Computed values

BaNb₂O₆ (barium metaniobate) (space group Pbam), point defect Hᵢ, in the growth limit that most favours this defect by r2SCAN with HSE06 band edges → defect formation enthalpy with the Fermi energy at midgap -0.04 eV
Ba₂ZnSb₂ (space group Ibam), vanadium substituting for Zn, in the growth limit that most favours this defect by r2SCAN+rVV10 with HSE06 band edges → defect formation enthalpy with the Fermi energy at midgap 0.76 eV
PdSeO₃ (palladium(II) selenite) (space group P2₁/m), point defect Liᵢ, equilibrated with the crystal's decomposition phases by r2SCAN+rVV10 with HSE06 band edges → defect formation enthalpy with the Fermi energy at midgap 1.32 eV
RbDyS₂ (space group R3̄m), point defect P_S, in the growth limit that most favours this defect by r2SCAN+rVV10 with HSE06 band edges → defect formation enthalpy with the Fermi energy at midgap 1.36 eV
Cu₃PSe₃S (space group Cm), point defect V_Cu, Wyckoff position 2a at (0, 0, 0), chemical potentials most favourable to the defect by r2SCAN with HSE06 band edges → defect formation enthalpy with the Fermi energy at midgap -0.30 eV
MgZnSn₂As₄ (space group I4̄), point defect Al_Sn, defect at 2d (0, 0.5, 0.75), synthesis conditions under which it forms most readily by r2SCAN+rVV10 with HSE06 band edges → defect formation enthalpy with the Fermi energy at midgap 0.46 eV
Mg2In2Se5 (space group P-3m1), Se on In's site, in the growth that favours it most by r2SCAN+rVV10 with HSE06 band edges → defect formation enthalpy with the Fermi energy at midgap 1.47 eV
Cu₂SiSeS₂ (space group Imm2), point defect Pm_Cu, in the growth limit that most favours this defect by r2SCAN with HSE06 band edges (remark: further charges may be stable) → defect formation enthalpy with the Fermi energy at midgap 3.10 eV
Ba₄PtTi₂O₁₀ (space group Cmce), point defect V_Ti, in the growth limit that most favours this defect by r2SCAN with HSE06 band edges (remark: further charges may be stable) → defect formation enthalpy with the Fermi energy at midgap 1.79 eV
MgSiAsP (space group Cc), point defect Si_Mg, in the growth limit that most favours this defect by r2SCAN with HSE06 band edges → defect formation enthalpy with the Fermi energy at midgap 1.30 eV
CaBi₂O₄ (space group C2/m), point defect F_O, 4i site at (0.37, 0, 0.04), under the growth conditions most favorable for the defect by r2SCAN with HSE06 band edges (remark: further charges may be stable) → defect formation enthalpy with the Fermi energy at midgap -0.17 eV
CsTbZnSe₃ (space group Cmcm), point defect Er_Tb, in the growth limit that most favours this defect by r2SCAN+rVV10 with HSE06 band edges → defect formation enthalpy with the Fermi energy at midgap 0.02 eV